DFT results

AlCuNi2 (Pmm2, no. 25); EAM (force field) (remark: doubtful: it relaxed to a cell whose proportions differ from the given one's by over 8%; without LO-TO splitting); highest phonon wavenumber at q = 0 (without LO–TO splitting) 290 cm-1